formula & space group & functional & result \\
\hline
Zr$_2$CN & P4/mmm, No. 123 & DFT (r2SCAN) & (1/ρ)(dρ/dT) at 300 K 0.47 % per K; specific electrical resistance at 77 K 1.0 micro-ohm cm; ρ$_{wire}$ (8 nm, 300 K, best of three axes) 20 micro-ohm cm; current-weighted MFP at 300 K 8.7 nm; Drude momentum relaxation time at 300 K 9.0 fs; electronic thermal conductivity from the Wiedemann–Franz law at 300 K 52 W m⁻¹ K⁻¹ \\
Nb3Sb & Pm-3n & PBEsol+SOC & (1/ρ)(dρ/dT) at 300 K 0.37 % per K; specific electrical resistance at 77 K 8.4 micro-ohm cm; ρ$_{wire}$ (8 nm, 300 K, best of three axes) 94 micro-ohm cm; current-weighted MFP at 300 K 5.7 nm; Drude momentum relaxation time at 300 K 14 fs; electronic thermal conductivity from the Wiedemann–Franz law at 300 K 11 W m⁻¹ K⁻¹ \\
Y$_8$C$_3$O & R$\bar{3}$m, No. 166 & DFT (r2SCAN) & (1/ρ)(dρ/dT) at 300 K 0.39 % per K; specific electrical resistance at 77 K 5.6 micro-ohm cm; ρ$_{wire}$ (8 nm, 300 K, best of three axes) 52 micro-ohm cm; current-weighted MFP at 300 K 5.3 nm; Drude momentum relaxation time at 300 K 14 fs; electronic thermal conductivity from the Wiedemann–Franz law at 300 K 16 W m⁻¹ K⁻¹ \\
NiAs-type NiPo & - & DFT (r2SCAN) & (1/ρ)(dρ/dT) at 300 K 0.35 % per K; specific electrical resistance at 77 K 2.7 micro-ohm cm; ρ$_{wire}$ (8 nm, 300 K, best of three axes) 24 micro-ohm cm; current-weighted MFP at 300 K 7.2 nm; Drude momentum relaxation time at 300 K 8.9 fs; electronic thermal conductivity from the Wiedemann–Franz law at 300 K 53 W m⁻¹ K⁻¹ \\
fluorite-type AuGa$_2$ & - & PBEsol+SOC & (1/ρ)(dρ/dT) at 300 K 0.35 % per K; specific electrical resistance at 77 K 2.1 micro-ohm cm; ρ$_{wire}$ (8 nm, 300 K, best of three axes) 21 micro-ohm cm; current-weighted MFP at 300 K 11 nm; Drude momentum relaxation time at 300 K 8.9 fs; electronic thermal conductivity from the Wiedemann–Franz law at 300 K 69 W m⁻¹ K⁻¹ \\
MgRu$_6$P$_4$ & P$\bar{6}$m2, No. 187 & DFT (r2SCAN) & (1/ρ)(dρ/dT) at 300 K 0.37 % per K; specific electrical resistance at 77 K 6.8 micro-ohm cm; ρ$_{wire}$ (8 nm, 300 K, best of three axes) 38 micro-ohm cm; current-weighted MFP at 300 K 4.6 nm; Drude momentum relaxation time at 300 K 9.9 fs; electronic thermal conductivity from the Wiedemann–Franz law at 300 K 17 W m⁻¹ K⁻¹ \\
LaY$_5$In$_6$ & Immm, No. 71 & DFT (r2SCAN) & (1/ρ)(dρ/dT) at 300 K 0.34 % per K; specific electrical resistance at 77 K 8.1 micro-ohm cm; ρ$_{wire}$ (8 nm, 300 K, best of three axes) 59 micro-ohm cm; current-weighted MFP at 300 K 7.4 nm; Drude momentum relaxation time at 300 K 11 fs; electronic thermal conductivity from the Wiedemann–Franz law at 300 K 19 W m⁻¹ K⁻¹ \\
Zr$_5$Ge$_3$ & P6$_3$/mcm, No. 193 & DFT (r2SCAN) & (1/ρ)(dρ/dT) at 300 K 0.37 % per K; specific electrical resistance at 77 K 6.4 micro-ohm cm; current-weighted MFP at 300 K 6.3 nm; Drude momentum relaxation time at 300 K 14 fs; electronic thermal conductivity from the Wiedemann–Franz law at 300 K 17 W m⁻¹ K⁻¹; unscreened plasma energy ħω_pl 2.8 eV \\
LaCuAl$_3$ & I4mm, No. 107 & DFT (r2SCAN) & (1/ρ)(dρ/dT) at 300 K 0.38 % per K; specific electrical resistance at 77 K 2.0 micro-ohm cm; ρ$_{wire}$ (8 nm, 300 K, best of three axes) 41 micro-ohm cm; current-weighted MFP at 300 K 16 nm; Drude momentum relaxation time at 300 K 18 fs; electronic thermal conductivity from the Wiedemann–Franz law at 300 K 51 W m⁻¹ K⁻¹ \\
Zr5Al3C & P63/mcm & DFT (r2SCAN) & (1/ρ)(dρ/dT) at 300 K 0.35 % per K; specific electrical resistance at 77 K 21 micro-ohm cm; ρ$_{wire}$ (8 nm, 300 K, best of three axes) 52 micro-ohm cm; current-weighted MFP at 300 K 1.9 nm; Drude momentum relaxation time at 300 K 3.9 fs; electronic thermal conductivity from the Wiedemann–Franz law at 300 K 7.1 W m⁻¹ K⁻¹ \\
LaIrAs & I4$_1$md, No. 109 & PBEsol+SOC & (1/ρ)(dρ/dT) at 300 K 0.34 % per K; specific electrical resistance at 77 K 28 micro-ohm cm; ρ$_{wire}$ (8 nm, 300 K, best of three axes) 150 micro-ohm cm; current-weighted MFP at 300 K 1.8 nm; Drude momentum relaxation time at 300 K 4.5 fs; electronic thermal conductivity from the Wiedemann–Franz law at 300 K 5.6 W m⁻¹ K⁻¹ \\
ZrNbP & Pnma, No. 62 & DFT (r2SCAN) & (1/ρ)(dρ/dT) at 300 K 0.39 % per K; specific electrical resistance at 77 K 3.8 micro-ohm cm; ρ$_{wire}$ (8 nm, 300 K, best of three axes) 55 micro-ohm cm; current-weighted MFP at 300 K 6.0 nm; Drude momentum relaxation time at 300 K 13 fs; electronic thermal conductivity from the Wiedemann–Franz law at 300 K 20 W m⁻¹ K⁻¹ \\
Hf$_4$Al$_3$ & P6/mmm, No. 191 & PBEsol+SOC & (1/ρ)(dρ/dT) at 300 K 0.36 % per K; specific electrical resistance at 77 K 3.9 micro-ohm cm; ρ$_{wire}$ (8 nm, 300 K, best of three axes) 20 micro-ohm cm; current-weighted MFP at 300 K 9.6 nm; Drude momentum relaxation time at 300 K 17 fs; electronic thermal conductivity from the Wiedemann–Franz law at 300 K 31 W m⁻¹ K⁻¹ \\
La$_7$Pd$_3$ & P6$_3$mc, No. 186 & DFT (r2SCAN) & (1/ρ)(dρ/dT) at 300 K 0.34 % per K; specific electrical resistance at 77 K 71 micro-ohm cm; ρ$_{wire}$ (8 nm, 300 K, best of three axes) 240 micro-ohm cm; current-weighted MFP at 300 K 1.1 nm; Drude momentum relaxation time at 300 K 4.6 fs; electronic thermal conductivity from the Wiedemann–Franz law at 300 K 2.4 W m⁻¹ K⁻¹ \\
Y$_3$Ir$_2$In$_3$ & P$\bar{6}$2m, No. 189 & PBEsol+SOC & (1/ρ)(dρ/dT) at 300 K 0.34 % per K; specific electrical resistance at 77 K 14 micro-ohm cm; ρ$_{wire}$ (8 nm, 300 K, best of three axes) 54 micro-ohm cm; current-weighted MFP at 300 K 3.4 nm; Drude momentum relaxation time at 300 K 6.5 fs; electronic thermal conductivity from the Wiedemann–Franz law at 300 K 11 W m⁻¹ K⁻¹ \\
SrBi3 & Pm-3m & DFT (r2SCAN) & (1/ρ)(dρ/dT) at 300 K 0.34 % per K; specific electrical resistance at 77 K 11 micro-ohm cm; ρ$_{wire}$ (8 nm, 300 K, best of three axes) 57 micro-ohm cm; current-weighted MFP at 300 K 3.2 nm; Drude momentum relaxation time at 300 K 2.6 fs; electronic thermal conductivity from the Wiedemann–Franz law at 300 K 17 W m⁻¹ K⁻¹ \\